At the hybrid DFT (HSE06) level, interstitial F (F_{i}) in luzonite AlAs4Ga3 (space group P-43m) (an ordered alloy) (remark: a lower state may be missing; this method missed its lab check) shows a transition level above valence band (+1/-1) of 0.26 eV and a transition level below conduction band (+1/-1) of 1.42 eV.
According to r2SCAN+rVV10 on r2SCAN geometries, an extra Mo atom in amorphous Y2O3 (mean over cells' lowest sites) (remark: not checked against measurements; a learned potential made the glass) has a transition level above valence band (+6/+5) of 1.24 eV, a transition level above valence band (+5/+4) of 1.30 eV and a transition level above valence band (+4/+3) of 2.08 eV.